Computed values

compound	system	method	remark	result
isolated neutral He–Ba atom pair	for the lowest state found, signed by the polarity of the barium end	scalar-relativistic r²SCAN	-	dipole moment at a separation of 0.35 Å 2.56 D; dipole moment at a separation of 0.4 Å 3.05 D; dipole moment at a separation of 0.45 Å 3.13 D; dipole moment at a separation of 0.5 Å 0.94 D; dipole moment at a separation of 0.6 Å 0.20 D; dipole moment at a separation of 0.7 Å 0.24 D
gaseous MgCp2(NH2Me)	-	PBE0-D3(BJ)	-	dipole moment 3.97 D; ε_HOMO -5.81 eV; calculated ε_LUMO − ε_HOMO 5.29 eV; zero-point energy (ZPE) 614.3 kJ mol⁻¹; S° at T = 298 K 492 J/(mol K); ω of the strongest IR band (harmonic) 766 cm-1
gaseous TiF3(OH)	-	PBE0-D3(BJ)	-	dipole moment 2.38 D; ε_HOMO -10.58 eV; calculated ε_LUMO − ε_HOMO 8.07 eV; zero-point energy (ZPE) 51.2 kJ mol⁻¹; S° at T = 298 K 345 J/(mol K); ω of the strongest IR band (harmonic) 3944 cm-1
gaseous CdBr2	name: cadmium dibromide	ωB97M-V without VV10//ωB97X-D3(BJ)	-	dipole moment 0.00 D
gaseous Ir(CH3O)(cod)	cod: 1,5-cyclooctadiene	ωB97X-D3(BJ)	-	dipole moment 1.93 D
gaseous WHCl4	name: tetrachlorohydridotungsten	ωB97M-V without VV10//ωB97X-D3(BJ)	-	dipole moment 1.13 D
isolated neutral Co–Ir atom pair	for the lowest state found, signed by the polarity of the iridium end	scalar-relativistic r²SCAN	-	dipole moment at a separation of 0.8 Å 0.01 D; dipole moment at a separation of 0.9 Å 0.06 D; dipole moment at a separation of 1 Å 0.21 D; dipole moment at a separation of 1.1 Å 0.48 D; dipole moment at a separation of 1.2 Å 0.76 D; dipole moment at a separation of 1.3 Å 0.52 D
gaseous ZrCl3(NH2)	name: amidotrichlorozirconium	ωB97M-V without VV10//ωB97X-D3(BJ)	-	dipole moment 2.77 D
gaseous SbBr2	-	PBE0-D3(BJ)	-	dipole moment 2.07 D; ε_HOMO -6.27 eV; calculated ε_LUMO − ε_HOMO 2.88 eV; zero-point energy (ZPE) 3.6 kJ mol⁻¹; S° at T = 298 K 331 J/(mol K); ω of the strongest IR band (harmonic) 255 cm-1
gaseous MoOCl(OiPr)	name: chloro(isopropoxo)oxomolybdenum	ωB97M-V without VV10//ωB97X-D3(BJ)	-	dipole moment 4.07 D
gaseous MnC5O5, the monomer of Mn2(CO)10	from the crystal with space group C2/c, 2 formula units per primitive cell	rev-vdW-DF2	-	dipole moment 0.77 D; lowest harmonic vibrational frequency 36 cm-1
gaseous SiCl3CH2CHCH2	-	ωB97X-D3(BJ)	-	dipole moment 1.86 D
gaseous AlMe2(iPr-amd)	iPr-amd: N,N'-diisopropylacetamidinato	PBE0-D3(BJ)	-	dipole moment 3.86 D; ε_HOMO -6.17 eV; calculated ε_LUMO − ε_HOMO 5.78 eV; zero-point energy (ZPE) 829.9 kJ mol⁻¹; S° at T = 298 K 579 J/(mol K); ω of the strongest IR band (harmonic) 1580 cm-1
gaseous Cu(acac)(PEt3)	acac: acetylacetonato	PBE0-D3(BJ)	-	dipole moment 3.26 D; ε_HOMO -5.48 eV; calculated ε_LUMO − ε_HOMO 5.02 eV; zero-point energy (ZPE) 822.0 kJ mol⁻¹; S° at T = 298 K 639 J/(mol K); ω of the strongest IR band (harmonic) 1657 cm-1
gaseous AlCl2(PH3)	name: dichloro(phosphine)aluminium	ωB97M-V without VV10//ωB97X-D3(BJ)	-	dipole moment 4.96 D
gaseous Pb(OiPr)4	-	PBE0-D3(BJ)	-	dipole moment 0.02 D; ε_HOMO -7.42 eV; calculated ε_LUMO − ε_HOMO 4.80 eV; zero-point energy (ZPE) 1025.2 kJ mol⁻¹; S° at T = 298 K 683 J/(mol K); ω of the strongest IR band (harmonic) 989 cm-1
gaseous RhH(NH2)Cl(CO)2	-	ωB97X-D3(BJ)	-	dipole moment 4.42 D
gaseous Mo(CO)5	name: pentacarbonylmolybdenum	ωB97M-V without VV10//ωB97X-D3(BJ)	-	dipole moment 2.77 D
gaseous Mo2Cl10	from the crystal with space group C2/m, 3 formula units per primitive cell	rev-vdW-DF2	-	dipole moment 0.00 D; lowest harmonic vibrational frequency 39 cm-1; mean Mo-Cl bond length 2.356 angstrom
isolated neutral Mg–Nb atom pair	for the lowest state found, signed by the polarity of the niobium end	scalar-relativistic r²SCAN	-	dipole moment at a separation of 1.8 Å 1.72 D; dipole moment at a separation of 2 Å 1.55 D; dipole moment at a separation of 2.2 Å 1.06 D; dipole moment at a separation of 2.4 Å 0.39 D; dipole moment at a separation of 2.6 Å -0.46 D
isolated neutral Ga–Sr atom pair	for the lowest state found, signed by the polarity of the strontium end	scalar-relativistic r²SCAN	-	dipole moment at a separation of 0.6 Å 4.63 D; dipole moment at a separation of 0.7 Å 3.96 D; dipole moment at a separation of 0.8 Å 4.37 D; dipole moment at a separation of 0.9 Å 5.86 D; dipole moment at a separation of 1 Å 6.26 D; dipole moment at a separation of 1.1 Å 6.57 D
gaseous Y(EtCp)	name: (ethylcyclopentadienyl)yttrium	ωB97M-V without VV10//ωB97X-D3(BJ)	a ground state's spin is unsure	dipole moment 1.35 D
gaseous Si(GeH3)F3	name: trifluoro(germyl)silane	ωB97M-V without VV10//ωB97X-D3(BJ)	-	dipole moment 2.07 D
gaseous RhH(CH3)Cl(CO)2	-	ωB97X-D3(BJ)	-	dipole moment 4.16 D